Simulation summary

Formula & Space group & Case & Method & Remark & Result \\
\hline
As in place of one Ir atom 0.8 Å below the Si-terminated IrSi(011) surface & - & axes b < a < c, As relaxes off the site & rev-vdW-DF2 & this method missed its lab check on pure metals; metastable, as the impurity lies lower away from the site; reference state: a whole plane shifted sideways, so it may depend on the slab's size & segregation energy E_seg with respect to the same type of site at a depth of 3.5 Å (negative if this site is favoured) -1.30 eV \\
adsorbed Ta(CH₃O)₂(NH₃) species on the N-terminated (101̄1) facet of ε-phase TaN & - & - & RPBE//rev-vdW-DF2 & the same calculation in rev-vdW-DF2 missed its lab check & formation energy (reference states: Ta(s), CH₄(g), H₂O(g), NH₃(g), H₂(g)) -0.37 eV \\
adsorbed CHCHCHCHCHCH on Ni(111) & - & - & r²SCAN+rVV10//rev-vdW-DF2 & the same calculation in rev-vdW-DF2 missed its lab check & reaction energy of formation from gaseous CH₄ and gaseous H₂ 6.11 eV \\
the reaction Ru(hfac)* → Ru* + hfac* on Ru(0001) & - & hfac: hexafluoroacetylacetonate & r²SCAN+rVV10//rev-vdW-DF2 & this method puts whole depositions too far uphill & ΔE_rxn (species adsorbed separately) -0.08 eV \\
the third transition state in the aqueous cleavage of the Si-C bond of SiF3-CH3 (a cluster model of a low-k organosilicate) by F⁻ & - & 4 further explicit waters, etchant at 1 mol/L, associative path; at this point: Si-C breaks and H transfer & ωB97M-V/SMD//B3LYP-D4 & - & Wiberg bond index (WBI) for the Si-C bond to the departing group 0.37; IAO charge on the central Si atom 1.97 e; partial charge on the leaving carbon from intrinsic atomic orbital analysis -0.91 e \\
tetragonal (P42/nmc) Hf0.5Zr0.5O2 with Y on 6.25% of the cation sites, compensating vacancies on 1.56% of the O sites and uncompensated vacancies on 1.56% of the O sites & - & stress-free, one quasi-random Hf15Zr15Y2O62 cell & PBEsol & the same calculation in r2SCAN+rVV10 missed its lab check; functionals disagree widely & mean static relative permittivity at constant strain 51.2; smallest principal component of the clamped static dielectric tensor 22.8; intermediate principal static dielectric constant at constant strain 57.6; largest principal low-frequency dielectric constant, clamped (fixed strain) 73.1 \\
gas-phase reaction MgCp(CF3) → MgCp + CF3 & - & - & r²SCAN-D4//PBE0-D3(BJ) & not checked against measurements & ΔH_diss(298 K) of the bond 260.5 kJ/mol \\
gas-phase Mo(C₂H₄)(CO)₂ fragmentation yielding Mo(CO)₂ and C₂H₄ & - & - & PBE0-D3(BJ)//ωB97X-D3(BJ) & not checked against measurements; a ground state's spin is unsure & dissociation energy at 0 K 1.99 eV \\
a free-standing (-201) film of 6 cation layers cut from β (C2/m) Ga2O3 & - & indexed on a 12.2 × 3.0 × 5.8 Å cell, 2×1 cell, with 1 NH3 taken up on each face per 45 Å² cell & r²SCAN+rVV10 & not checked against measurements; sensitive to the arrangement of H & abs. face-to-face vacuum-level offset 0.04 eV; IP − IP_bare (each from the bulk valence band edge and averaged over both faces) -2.93 eV \\
the aqueous cleavage of the Al-O bond of [Al(OH)3-OSi(OH)3]⁻ (a cluster model of a silicate of Al) by water & - & 3 further explicit waters, in pure water, hydrolysis & LC-ωPBE-D3(BJ)/SMD//B3LYP-D4 & this method missed its lab check; the change with temperature is unreliable; the metal has fewer neighbors than in many solids, so may react far more easily than its film; the metal may hold too few waters; ωB97M-V's barriers on metals are below measured ones; forms with a further bridge, which can be much lower, were left out & log10 k (Eyring, per bond, k in s⁻¹, 80 °C, pure water) 1.2; log10 k (Eyring, per bond, k in s⁻¹, 160 °C, pure water) 1.4 \\
aqueous reaction of water with the Al₂O₃ model cluster Al(OH)₂(H₂O)-OAl(OH)₂(H₂O) that breaks the Al–O bond & - & model with 3 extra explicit waters, bond hydrolysis in pure water & LC-ωPBE-D3(BJ)/SMD//B3LYP-D4 & this method missed its lab check; the metal has fewer neighbors than in many solids, so may react far more easily than its film; the metal may hold too few waters; ωB97M-V's barriers on metals are below measured ones; forms with a further bridge, which can be much lower, were left out & Gibbs energy of activation at 25 °C taken as the largest increase from the reactants or any preceding minimum 34.9 kJ/mol; log10 k (Eyring, per bond, k in s⁻¹, 25 °C, pure water) 6.7 \\
clean Co(0001) surface versus an a-SiO₂ surface with 4.1 OH groups per nm² & - & initial uptake of HfCl4 after the inhibitor bis(dimethylamino)dimethylsilane (100 Pa; a layer with a one-molecule gap in each cell wherever it stays, which leaves Co(0001) with none), precursor pressure of 10 Pa & transition-state theory on optB88-vdW//r²SCAN+rVV10 (no better than guessing on published processes) & r2SCAN+rVV10 missed its lab check on sticking probabilities; first steps on ideal surfaces, not a film's selectivity; one patch of a glass that a learned potential made; the limits are for a further step that takes 1 s or no time; the slab has a lower form; this approach missed its lab check on selectivity; uptake on Co(0001) may be too high; uptake on SiO2 may be too high & lower bound on the uptake rate on Co(0001) relative to that on SiO₂ at 350 °C, as log10 -1.1; upper limit of log10(R_Co(0001)/R_SiO₂) for uptake at 350 °C 1.0 \\
Rh₃Se₈ & R3̄ & - & r2SCAN & - & unit-cell parameter a referred to hexagonal axes 8.567 Å; lattice parameter c (hexagonal setting) 10.302 Å \\
V_O + 1H defect complex in low-density a-InGaZnO₄, ρ = 5.53 g cm⁻³ & - & q = +1, H–Ga = 1.68 Å, H–In = 2.03 Å, nearest O at 2.43 Å from H & r2SCAN & a learned potential made the glass; this method's wavenumbers just missed their lab check & highest H vibrational frequency in the harmonic approximation 1499 cm^-1; Bader charge of H -0.49 e \\
Ni(CO)₄ on Ni/Si-terminated NiSi(111) with 2.6 preadsorbed Si atoms per nm² & - & slab area 1.16 × 10⁻¹⁴ cm² per cell & rev-vdW-DF2 & - & Ni-C bond length of the adsorbed species 1.81 Å; C-O bond length of the adsorbed species 1.15 Å \\
hydroxylated monoclinic ZrO₂(1̄11) facet bearing 4.5 bridging OH groups per square nanometer & - & tricarbonyl(trimethylenemethane)ruthenium adsorbed on a full inhibitor layer of bis(dimethylamino)dimethylsilane (bound by SiMe2(NMe2)2 + H* → SiC4H12N* + C2H7N; 2.3 per nm²), 1.33 nm² of surface per supercell & rev-vdW-DF2//r²SCAN+rVV10 & not checked against measurements; the reference layer relaxed to a lower form & adsorption energy for molecular (undissociated) adsorption, negative if favourable -0.32 eV \\
unsupported 4-cation-layer (011) slab cleaved from ferroelectric o-HfO₂ (Pca21) & - & c as polar axis, positive polar surface functionalized with OH⁻ and negative one with H⁺, areal density 1 per 37 Å² each & r²SCAN+rVV10 & not checked against measurements; sensitive to the arrangement of H; the k-mesh can miss a band edge & bulk-based EA of the positively polarized surface 2.35 eV; EA (bulk band edge, negative polar face) 1.19 eV \\
the gas-phase reaction ZrCl3(iPr-amd) → ZrCl3 + iPr-amd & - & iPr-amd: N,N'-diisopropylacetamidinato & ωB97M-V//PBE0-D3(BJ) & not checked against measurements & ΔH_diss(298 K) of the bond 464.7 kJ/mol; ΔG (298 K, 1 bar) 405 kJ/mol; ΔG (500 K, 1 bar) 363 kJ/mol; ΔG (700 K, 1 bar) 321 kJ/mol \\
Si(100)-(2×1), with one OH and one H on each dimer, and every OH on the same side of the row & - & band of the O-H stretch of OH bonded to Si (one mode per cell) at the reacting site after the step O-H* + HfCl4 → O-HfCl3* + HCl, 1.2 nm² cell & rev-vdW-DF2 & the product may have lower forms & average length of the bonds undergoing the stretching vibration 0.974 Å \\
hexafluoroacetylacetone (enol) adsorbed on bare Cu2O(111) & - & coverage 0.81 per nm², reacted: split into C5HO2F6 (on Cu) and H (on O), 1 O-H bond opened & rev-vdW-DF2//r²SCAN+rVV10 & not checked against measurements; other products may be lower & reactive adsorption energy from the gas (negative if exothermic) -1.33 eV \\
SiBr2Cl adsorbed on Si-terminated ZrSi2(021) (axes c < a < b) & - & - & rev-vdW-DF2 & this method missed its lab check & ΔEf [HCl(g)/SiH₄(g)/HBr(g)/H₂(g) reference] -3.56 eV \\
Cr3Si-type Mo₃Al & - & - & r2SCAN & not checked against measurements & fraction of the Fermi surface area on open sheets 82 %; closed electron pockets, proportion of FS area 18 % \\
bare TiN(100) surface & - & inhibitor layer of 1-octanethiol (bound by OctSH → C8H17S* + ½ H2), 1.78 nm² of surface per supercell & optB88-vdW//r²SCAN+rVV10 & r2SCAN+rVV10 missed its lab check on layers' densities and losses & reaction energy per added molecule from 0 to 0.6 per nm² -1.97 eV; reaction energy per added molecule from 0.6 to 1.1 per nm² -2.27 eV; reaction energy per added molecule from 1.1 to 1.7 per nm² -2.19 eV; reaction energy per added molecule from 1.7 to 2.2 per nm² -1.76 eV; reaction energy per added molecule from 2.2 to 3.4 per nm² -2.14 eV; reaction energy per added molecule from 3.4 to 3.9 per nm² -1.36 eV \\
the gas-phase dissociative electron attachment e⁻ + AgS → Ag⁻ + S & - & - & ωB97M-V//ωB97X-D3(BJ) & not checked against measurements; unsure, as CCSD(T) disagrees & 0 K thermochemical limit for the reaction 1.33 eV \\